Simulation summary

NpCuNaSe3 [Cmcm] / r2SCAN / me* (DOS) 9.9 m0 / effective DOS Nc (T = 300 K) 7.8e+20 cm⁻³ / gap to the next-higher conduction band in the same spin channel 0.00 eV / valence-band hole effective mass 1.6 m0 / mdh* 4.5 m0 / effective density of states for holes at T = 300 K 2.4e+20 cm⁻³
TlCsAs [C2/m] / r²SCAN+rVV10 / me* (DOS) 0.40 m0 / effective DOS Nc (T = 300 K) 6.4e+18 cm⁻³ / spacing of the two lowest CBs 0.49 eV / valence-band hole effective mass 0.47 m0 / mdh* 0.86 m0 / effective density of states for holes at T = 300 K 2e+19 cm⁻³